HSE06 hybrid DFT run on copper antimony ditelluride (P63mc, hexagonal) finished: theoretical least direct gap = 0.80 eV
HSE06 hybrid DFT run on sodium orthotantalate (P2/c, monoclinic) finished: theoretical least direct gap = 6.34 eV
HSE06 hybrid DFT run on Li5Pb2Cl13 (P-1, triclinic) finished: theoretical least direct gap = 2.41 eV
HSE06 hybrid DFT run on defect chalcopyrite CdAl2Te4 (I-4, tetragonal) finished: theoretical least direct gap = 2.52 eV
HSE06 hybrid DFT run on CaTm2HfS6 (R3, rhombohedral) (remark: 4f levels left out) finished: theoretical least direct gap = 3.05 eV
r2SCAN meta-GGA run on RaSrO2 (R-3m, rhombohedral) finished: theoretical least direct gap = 2.92 eV
r2SCAN meta-GGA run on ScAlTeO6 (P312, trigonal) finished: theoretical least direct gap = 3.99 eV
r²SCAN+rVV10 run on ZrSeS (C2/m, monoclinic) finished: theoretical least direct gap = 1.15 eV